First-principles data

cubic yttrium monocarbide (space group F-43m, No. 216) | HISS+SOC | calculated energy band gap: 0.00 eV
tetragonal Pd₅Ag₂Te (space group I4mm, No. 107) | SevenNet-0 (machine-learned potential) | formation energy: -0.15 eV per atom
tetragonal CsK₂RhO₂ (space group I4/mmm, No. 139) | vdW-DF-cx | net spin moment: 0.33 Bohr magnetons per atom
tetragonal Mg₂ZnAl (space group P4mm, No. 99) | SOGGA | minimum optical phonon frequency ω_min at the Γ point (imaginary modes negative): 121.5 cm^-1
Mn2GaAl (space group P4/mmm) | PBEsol | calculated energy band gap: 0.00 eV
Mn2FeAl (space group Fm-3m) | AM05 (remark: not the ground state) | cell volume per atom: 12.0 Å^3/atom
monoclinic CoPd₅C₂ (space group C2, No. 5) | r²SCAN+rVV10 | N(E) within ~0.2 eV of E_F: 0.490 states/eV per atom
monoclinic Co₂Ag₂CuNi (space group C2/m, No. 12) | HSE06 | net spin moment: 0.80 Bohr magnetons per atom
trigonal selenium disulphide (space group P-3m1, No. 164) | rev-vdW-DF2 | cell volume per atom: 21.0 Å^3/atom
Co2IrPd (space group P21/m) | PBEsol | minimum optical phonon frequency ω_min at the Γ point (imaginary modes negative): 70.40 cm^-1
tetragonal Ba₂CuNi₃P₈ (space group P-4m2, No. 115), uniaxial strain ε = -2.4% along [110] | r2SCAN | mean transverse strain ε_trans: 0.794 %
monoclinic Mg₂CdBr₆ (space group C2/m, No. 12) | PET-OMat-S+D3(BJ) (machine-learned potential) | cell volume per atom: 27.5 Å^3/atom